First-principles data

diamond cubic Si [No. 227], Al_Si-B_Si complex, charge -1, spin 1/2, about C3v symmetry, nucleus: Al with 1 B at 2.28 Å and 3 Si at 2.46 Å, part of the defect, 2.28 Å from the atom with the most spin / r2SCAN on HSE06 geometries (remark: probably depends on the cell's size) / quadrupole coupling eQVzz/h of ²⁷Al 2.25 MHz / net spin on the atom (in its Voronoi cell) 0.078 electrons
TiO₂ (rutile phase, 8-f.u. supercell, 3 Ti replaced with Ge), one quasi-random cell, stress-free, space group C2/m, the ideal rutile cell's axes a ≤ b, single domain at 0 K and fixed strain / DFT-PBEsol (remark: the same calculation in r2SCAN+rVV10 missed its lab check; undoped rutile TiO2 comes out much too soft) / permittivity between fields of ±1 MV/cm (along b) 59.5 / polarization induced by 1 MV/cm (along b) 5.18 μC/cm² / energy density stored at 1 MV/cm (along b) 2.58 J/cm³
bond-breaking step MoCl₄* → MoCl₃* + Cl* on boron-precovered molybdenum (110), 23.2 B nm⁻², slab area 1.12 × 10⁻¹⁴ cm² per cell / rev-vdW-DF2 (remark: this method missed its lab check on clean surfaces' barriers; the barrier may be too low, as DFT didn't follow the whole path) / energy of the transition state relative to the gas-phase reactant -3.05 eV / energy of the transition state less that on the clean surface, both relative to the gas 2.52 eV
first intermediate in the aqueous cleavage of the Sn-O bond of Sn(OH)3-OSn(OH)2CH3 (a cluster model of a tin-oxo resist) by H2O2 (keeping its O-O bond), 3 further explicit waters, etchant at 1 mol/L, a path on which the metal first binds the new group; at this point: with the bond whole and a new group other than water on the metal / ωB97M-V/SMD//B3LYP-D4 / Sn-O Wiberg bond order (bond to the leaving group) 0.35 / intrinsic atomic orbital charge on the central Sn 1.93 e / intrinsic atomic orbital charge on the leaving O -0.84 e
the MnP-type NiSi(010) / 3.5 C atoms per nm² / MnP-type NiSi(010) junction, listed from the bottom up, close-packed rows parallel / DFT-r2SCAN (remark: an idealized interface) / net Bader charge per area of the C -5.9 e/nm²
atomic F adsorbed on hydroxylated α-Al2O3(0001), with 15.3 bridging OH per nm², θ = 0.73 nm⁻² / HSE06-D3//r2SCAN+rVV10 (remark: not checked against measurements; at best metastable, as a reacted form is lower in r2SCAN+rVV10) / adsorption energy (negative if bound) -1.02 eV / adsorption energy (against half a free F2 molecule) -0.25 eV
wurtzite GaN with Gd on 8.33% of the cation sites, (0001) film at +3% biaxial strain, one quasi-random Ga44Gd4N48 cell, uniform polarization reversal through the layered hexagonal structure / r2SCAN+rVV10 / spontaneous polarization (half the charge switched along c) 115.5 μC/cm² / mean travel of the anions relative to the cations 1.149 Å / effective charge of an anion over its travel -3.09 e
nitrogen-on-oxygen substitutional defect in InGaZnO₄ (amorphous, 3 K/ps cooling), O site coordinated by one Ga (1.85 Å), one Zn (1.96 Å) and two In (2.16, 2.38 Å) in the pristine host, Fermi level at CBM, relative to ½N₂ and ½O₂ / DFT-HSE06 (remark: a learned potential made the glass; not checked against measurements, and a related check on crystals missed; a single hole may be bound too weakly; one site in one model) / formation energy (charge 0) 5.02 eV
wurtzite-type Al₀.₈₃Sc₀.₁₇N with gallium substituted on 8.33% of the cation sites, zero pressure, one Al₃₆Sc₈Ga₄N₄₈ SQS, single-domain state / DFT-PBEsol (remark: not checked against measurements) / piezoelectric constant e33 1.94 C/m² / piezoelectric constant e31 -0.69 C/m² / piezoelectric constant e15 -0.31 C/m² / piezoelectric constant e31,f of a clamped film -1.57 C/m²
gas-phase dissociative ionization e⁻ + Zr(vinyl)(OMe)3 → Zr(OMe)3 + C2H3⁺ + 2 e⁻ / r2SCAN-D4//ωB97X-D3(BJ) (remark: not checked against measurements) / thermochemical threshold energy at 0 K 11.93 eV
HfO2 [Pca21], interstitial H, charge -1, C1 symmetry, local vibrational mode: the highest of 3 / DFT-r2SCAN / isotope shift of the harmonic wavenumber (D in place of the defect's H) -456.5 cm-1 / harmonic H/D wavenumber ratio (D in place of the defect's H) 1.401
formation of Ir(CH₃C(O)CC(CH₃)O)(acac)2* + H* from Ir(acac)3* on Ir(111), acac: acetylacetonate / rev-vdW-DF2 (remark: this method missed its lab check) / activation barrier from the adsorbed reactant 0.50 eV / energy of the transition state relative to the gas-phase reactant -1.72 eV
tetragonal (P42/nmc) Hf₀.₅Zr₀.₅O₂ doped with 6.25 at.% Ce (cation basis), lattice-matched to the polar phase's (001) plane under -1% biaxial strain, own minimum-energy orientation, cation disorder from a single Hf₁₅Zr₁₅Ce₂O₆₄ SQS / r2SCAN+rVV10 (remark: this method missed its lab check) / mean static permittivity (at fixed strain) 50.4 / static permittivity normal to the film (at fixed strain, with its fourfold axis in the film's plane) 68.7 / lowest principal static permittivity (at fixed strain) 19.0 / middle principal static permittivity (at fixed strain) 62.7 / highest principal static permittivity (at fixed strain) 69.5
GaAs [F-43m], in compression along [111], other stresses relaxed / RPBE / true compressive stress (at 0.8% compressive strain) 0.92 GPa / true compressive stress (at 2% compressive strain) 2.34 GPa / true compressive stress (at 4% compressive strain) 4.72 GPa / true compressive stress (at 6% compressive strain) 7.20 GPa / true compressive stress (at 8% compressive strain) 9.64 GPa / true compressive stress (at 10% compressive strain) 11.9 GPa
Ti-doped m-ZrO₂ (P21/c), 25 cat% Ti, cell and ions relaxed to zero stress, single Zr₂₄Ti₈O₆₄ SQS cell / r2SCAN+rVV10 / mean Born effective charge of Ti 5.17 e / mean Born effective charge of Zr 5.40 e / mean Born effective charge of O -2.67 e
interstitial La in amorphous SiO₂, ground-state site in each structural model, averaged over models / DD-PBE0 on r2SCAN geometries (remark: not checked against measurements; a learned potential made the glass) / transition level above valence band (+3/+1) 5.27 eV / transition level above valence band (+1/0) 7.56 eV
NiAl(110) slab with one I atom substituted at the Ni site 4.2 Å below its Al/Ni-terminated surface / BEEF-vdW on rescaled rev-vdW-DF2 geometries (remark: the same calculation in rev-vdW-DF2 missed its lab check on pure metals) / substitution energy (I taken from gaseous HI minus ½ H2, Ni returned to ferromagnetic solid Ni) 6.22 eV
OH-terminated amorphous TiO₂ (4.1 OH nm⁻²), reaction C4H9S* + H* → BuSH at a full inhibitor layer of butanethiol (bound by BuSH + OH* → C4H9S* + H2O; 2.7 per nm²), 1.46 nm² of surface per supercell / r2SCAN+rVV10 (remark: one patch of a glass that a learned potential made; the reference surface relaxed to a lower form) / Bader charge of the reacting O atom at the transition state -1.19 e / Bader charge of the reacting Ti atom at the transition state 2.26 e / Bader charge of the reacting H atom at the transition state 0.53 e / Bader charge of the reacting S atom at the transition state -0.49 e
dissociative electron attachment to gas-phase W(CO)₂(PH₃) producing W(CO)(PH₃)⁻ and CO / B2GP-PLYP-D3(BJ)//ωB97X-D3(BJ) (remark: not checked against measurements) / thermochemical threshold energy at 0 K 1.80 eV
monoclinic (P21/c) Hf0.25Zr0.75O2 with Sc on 6.25% of the cation sites and compensating vacancies on 1.56% of the O sites, stress-free, one quasi-random Zr23Hf7Sc2O63 cell / DFT-PBEsol (remark: not checked against measurements) / shortest edge of the pseudocubic cell 5.126 Å / middle edge of the pseudocubic cell 5.194 Å / longest edge of the pseudocubic cell 5.287 Å
sp²-bonded amorphous BN, reaction B-N + HF → B-F + H-N of one molecule with one B-N bond, TS, one site selected for low ETS: d(B–N) = 1.46 Å, CN(attacked B) = 3 N, CN(leaving N) = 3 B, angles to the bond 95° and 139° / r2SCAN+rVV10 (remark: the glass is a bond-switching model; the highest of 2 saddles) / Bader charge of the attacked B 2.28 e / Bader charge of the leaving N -2.21 e / Bader charge of the molecule's F -0.78 e / Bader charge of the transferred H 0.66 e
gaseous CClBr3, name: tribromochloromethane / PBE0-D3(BJ)//ωB97X-D3(BJ) (remark: not checked against measurements) / vertical electron affinity 0.71 eV / adiabatic electron affinity 1.60 eV / anion vertical detachment energy 2.89 eV
t-ZrO₂ (100) slab in vacuum (P42/nmc, 7 cation layers), pristine surface, indexed using lattice parameters 3.6, 3.6 and 5.2 Å / r2SCAN+rVV10 (remark: the same calculation in HSE06 missed its lab check; the k-mesh can miss a band edge) / ionisation energy (from the bulk band edge, mean of both faces) 6.13 eV
amorphous SiO2 with 4.1 OH per nm², tetrakis(dimethylamido)hafnium adsorbed on a full inhibitor layer of benzotriazole (bound by benzotriazole + OH* → C6H4N3* + H2O; 2.1 per nm²), less one molecule per cell,, 1.45 nm² cell, gas at 10 Pa / transition-state theory on optB88-vdW//r2SCAN+rVV10 (remark: not checked against measurements; one patch of a glass that a learned potential made; the reference layer relaxed to a lower form; the slab has a lower form; with estimated vibrations) / log10 of the equilibrium fractional coverage by the intact molecule, ignoring reactions (250 °C) -6.2